Calculated properties

Within TM, a 2D slab of CdMn2Br6 [#12] (2-layer) is found to have a net magnetization of 1.1 μB per atom. A neutral In-site vacancy in Sc2InGaO6 [#146] (supercell size: 40 atoms) was studied in HSEsol, where its theoretical largest energy gap near the Fermi level equals 2.802 eV, its theoretical E_LUMO − E_HOMO equals 1.877 eV, its net spin magnetization integrated over the cell equals 3 Bohr magnetons and its maximum local spin moment equals 0.583 Bohr magnetons. Y6BiSe5 [C2/m] was studied in PET-OMat-S (machine-learned potential) (remark: without LO-TO splitting), where its maximum zone-center phonon frequency (no LO-TO splitting) equals 213 cm⁻¹. Within GGA-PBEsol, TeSe(010) [#19] (6.6 Å thick) is found to have an E_vac − E_VBM of 4.7 eV. Within GGA-PBEsol, TiCuB [#63] is found to have a volume of 11 A^3/atom. Within HSEsol, Mg2Nb2O7(110) [#12] (15.5 Å thick) is found to have an E_vac − E_VBM of 8.4 eV. A 2D slab of Hf3SnSe6Te2 was studied in r2SCAN+rVV10, where its density of states N(E) averaged over approximately E_F ± 0.4 eV equals 0.142 states/eV per atom. CaPt2GeSi(100) [#129] (8.5 Å thick) was studied in r2SCAN+SOC, where its workfunction equals 4.2 eV.